Calculated properties

At the r²SCAN level, V5Cr4Ru (space group P4/mmm) shows a reflectivity for light of wavelength 450 nm of 60 %, a reflectivity for light of wavelength 550 nm of 58 %, a reflectivity for light of wavelength 633 nm of 56 % and a reflectivity for light of wavelength 650 nm of 55 %.